Calculated properties

At the LAK + defect scattering theory level, off-center N on Rh's site in RhSi (P213) (remark: not checked against measurements; only the initial slope, as a whole at.% may add far less; a host atom left its site as it relaxed) shows a residual resistivity in the dilute limit of 474 μΩ cm per at.%. At the PBEsol level, rutile TiO2 with 2 Sc_Ti and 1 V_O per 12-f.u. cell (lowest arrangement found, stress-free, space group Pm, the ideal rutile cell's axes a ≤ b) (remark: not checked against measurements; the rutile cell can't hold a distortion that may lower it; the cell is polar, so this may be a frozen ferroelectric's response; undoped rutile TiO2 comes out much too soft; includes local shifts around the defects) shows an ionic polarization from formal charges of 7.7 μC/cm². According to PBEsol on rescaled r2SCAN geometries, a freestanding 0.48 nm (100) film of W (Im-3m, #229) (3 atomic layers, 300 K, current along [011]) (remark: not checked against measurements; functionals differ widely on its moments) has a ballistic conductance per width (Fermi level shifted by -0.2 eV) of 10.2 G₀/nm, a ballistic conductance per width (Fermi level shifted by -0.1 eV) of 11.9 G₀/nm, a ballistic conductance per width (Fermi level shifted by +0.1 eV) of 13.2 G₀/nm and a ballistic conductance per width (Fermi level shifted by +0.2 eV) of 13.2 G₀/nm. At the CCSD(T)//ωB97X-D3(BJ) level, the gas-phase dissociative electron attachment e⁻ + AlMe(CF3) → Al(CF3) + CH3⁻ (remark: not checked against measurements) shows a thermochemical threshold energy at 0 K of 1.72 eV.